DFT results

Crystal; Case; Theory; Remark; Initial-state Ga 1s binding-energy shift (relative to its element's mean in the defect-free film) [eV]; Initial-state Ga 1s binding-energy shift (relative to the same atom without the defect) [eV]
amorphous multicomponent oxide with In, Ga and Zn cations in a mole ratio of 1:1:4; "Ga atom (bonded to 4 O; 3.43 Å from the defect) at an O vacancy holding one H (charge +1; as H on metal; the missing O was bonded to 1 In and 3 Zn; nearest metals Zn at 1.9 Å, Zn at 1.9 Å, Zn at 1.9 Å, In at 2.4 Å and Zn at 3.4 Å)"; DFT-r2SCAN; "not checked against measurements; a learned potential made the glass; without the cell's charged background, about 0.2 eV higher per unit of positive charge; with the core hole its sign may differ"; 0.26; 0.23